Calculated properties

N_O substitution in the TiN(111)/amorphous HfO$_{2}$/TiN(111) sandwich containing 5.2 extra O per nm², at interface 1, 1.3 Å away from the last atomic plane of the electrode, bonded to 1×Hf and 3×Ti, 8.6×10¹³ cm⁻² / HSE (remark: one site in one model; run without spin) / Bader charge transfer from defect to electrode, in electrons gained by the electrode: -0.32 / nitrogen Bader charge: -1.81 e
Al_Hf in the TaN(001)/a-HfO$_{2}$/TaN(001) stack, at interface 1, 2.4 Å away from the last atomic plane of the electrode, bonded to 1×N and 6×O, 8.0×10¹³ cm⁻² / GGA-PBEsol (remark: one site in one model; includes another atom's leaving its site) / Bader charge transfer from defect to electrode, in electrons gained by the electrode: 1.16 / aluminum Bader charge: 2.49 e
interstitial N in a stack of amorphous HfO2 between W(110) electrodes with 6.2 more O per nm², 1.3 Å from the electrode's outer plane at interface 1, 8.8×10¹³ per cm² / HSE (remark: one site in one model) / Bader charge transfer from defect to electrode, in electrons gained by the electrode: -1.36 / nitrogen Bader charge: -1.66 e
Ti_Hf in an MIM capacitor (monoclinic HfO$_{2}$(010) dielectric, Mo(110) electrodes, 5.6 extra O/nm²), site in the monoclinic-phase HfO$_{2}$ film with 7 O bonds, 3.2 Å from the electrode's outermost plane at interface 1, 9.4×10¹³ cm⁻² / LAK (remark: one site in one model) / Bader charge transfer from defect to electrode, in electrons gained by the electrode: -0.06 / titanium Bader charge: 2.36 e
O vacancy (V_O) in an MIM stack of amorphous Al$_{2}$O$_{3}$ with W(110) electrodes, site in the amorphous Al$_{2}$O$_{3}$ film with 3 Al bonds, 7.2 Å from the electrode's outermost plane at interface 1, 8.8×10¹³ cm⁻² / r²SCAN (remark: one site in one model; unstable Bader basins) / Bader charge transfer from defect to electrode, in electrons gained by the electrode: 0.00
interstitial F in a stack of monoclinic HfO2(001) between Ti3AlC(001) electrodes, 7.6 Å from the electrode's outer plane at interface 1, in the monoclinic HfO2, 7.5×10¹³ per cm² / LAK (remark: one site in one model; the defect moves or rebonds away from this site) / Bader charge transfer from defect to electrode, in electrons gained by the electrode: -0.31 / fluorine Bader charge: -0.81 e
O vacancy in an O-enriched stack of amorphous Al$_{2}$O$_{3}$ between Mo(110) electrodes, 6.2 extra O per nm², site in the amorphous Al$_{2}$O$_{3}$ film with 3 Al bonds, 3.7 Å from the electrode's outermost plane at interface 1, 8.9×10¹³ cm⁻² / r²SCAN (remark: one site in one model; unstable Bader basins) / Bader charge transfer from defect to electrode, in electrons gained by the electrode: 0.00
aluminum incorporated in place of hafnium in an orthorhombic Hf$_{0.5}$Zr$_{0.5}$O$_{2}$ thin-film stack contacted on both sides by TiN(111), host: orthorhombic Hf$_{0.5}$Zr$_{0.5}$O$_{2}$, site coordination: 7 O, separation from the outer electrode plane at interface 2: 7.7 Å, density: 6.3×10¹³ cm⁻² / HSE (remark: one site in one model; run without spin) / Bader charge transfer from defect to electrode, in electrons gained by the electrode: -0.11 / d$_{min}$ of the Al atom (bond to O): 1.86 Å / aluminum Bader charge: 2.58 e
O vacancy (V_O) in an MIM stack of amorphous Al$_{2}$O$_{3}$ with Pt(111) electrodes, at interface 1, 2.3 Å away from the last atomic plane of the electrode, bonded to 2×Al and 1×Pt, 9.9×10¹³ cm⁻² / GGA-PBEsol (remark: one site in one model; only metastable here) / Bader charge transfer from defect to electrode, in electrons gained by the electrode: 1.05
H_O in the TiN(001)/a-Al$_{2}$O$_{3}$/TiN(001) stack, at interface 1, 1.9 Å away from the last atomic plane of the electrode, bonded to 3×Al and 1×Ti, 8.6×10¹³ cm⁻² / GGA-PBEsol (remark: one site in one model; includes another atom's leaving its site) / Bader charge transfer from defect to electrode, in electrons gained by the electrode: 0.74 / hydrogen Bader charge: -0.77 e
Mg_Zr in the TiN(001)/m-ZrO$_{2}$(010)/TiN(001) stack with 5.5 excess O per nm², site in the monoclinic-phase ZrO$_{2}$ film with 7 O bonds, 3.2 Å from the electrode's outermost plane at interface 1, 9.2×10¹³ cm⁻² / LAK (remark: one site in one model) / Bader charge transfer from defect to electrode, in electrons gained by the electrode: -0.89 / magnesium Bader charge: 1.77 e
Mg replacing Si in the Mo(110) / a-SiO$_{2}$ / Mo(110) stack with 1.8 O atoms per nm² in excess, site in the amorphous SiO$_{2}$ film with 4 O bonds, 3.2 Å from the electrode's outermost plane at interface 1, 8.9×10¹³ cm⁻² / LAK (remark: one site in one model; includes another atom's leaving its site) / Bader charge transfer from defect to electrode, in electrons gained by the electrode: -1.24 / magnesium Bader charge: 1.76 e
O vacancy in an O-enriched stack of amorphous SiO$_{2}$ between W(110) electrodes, 1.8 extra O per nm², site in the amorphous SiO$_{2}$ film with 2 Si bonds, 3.9 Å from the electrode's outermost plane at interface 1, 8.8×10¹³ cm⁻² / r²SCAN (remark: one site in one model) / Bader charge transfer from defect to electrode, in electrons gained by the electrode: 0.00 / closest Si-Si approach across the vacancy: 2.38 Å
an O vacancy in a stack of amorphous HfO2 between Pt(111) electrodes, 3.7 Å from the electrode's outer plane at interface 2, in the amorphous HfO2, at a site bonded to 4 Hf, 9.9×10¹³ per cm² / HSE (remark: one site in one model; includes another atom's leaving its site; run without spin) / Bader charge transfer from defect to electrode, in electrons gained by the electrode: 0.81 / closest Hf-Hf approach across the vacancy: 3.86 Å
O vacancy (V_O) in an MIM stack of amorphous SiO$_{2}$ with Pt(111) electrodes, at interface 2, 1.7 Å away from the last atomic plane of the electrode, bonded to 2×Pt and 1×Si, 9.9×10¹³ cm⁻² / HSE (remark: one site in one model; run without spin) / Bader charge transfer from defect to electrode, in electrons gained by the electrode: 1.00
Ti on Si's site in a stack of amorphous SiO2 between Ru(0001) electrodes with 1.1 more O per nm², 2.6 Å from the electrode's outer plane at interface 1, at a site bonded to 4 O, 10.5×10¹³ per cm² / GGA-PBEsol (remark: one site in one model) / Bader charge transfer from defect to electrode, in electrons gained by the electrode: 0.00 / titanium Bader charge: 2.13 e
O vacancy in a stack of orthorhombic Hf0.5Zr0.5O2 between W(001) electrodes with 6.0 more O per nm², at interface 2, 1.4 Å away from the last atomic plane of the electrode, bonded to 1×Hf and 2×W, 7.5×10¹³ cm⁻² / LAK (remark: one site in one model; the defect moves or rebonds away from this site; includes another atom's leaving its site) / Bader charge transfer from defect to electrode, in electrons gained by the electrode: 0.88